Calculated properties

r2SCAN predicts that the (010) surface of Cs2NaVO4 (P21/m) (12.3 Å film) has a mean nearest-neighbour distance of 2.099 Å, a film thickness (nucleus to nucleus) of 11.25 Å and a shortest interatomic distance of 1.689 Å.